DFT results

crystal, space group, case, functional, computed band gap [eV]
TaNbSi2C4, P3m1, "(10-10) biaxial strain, ε = -1.5%", HSE12s, 0.0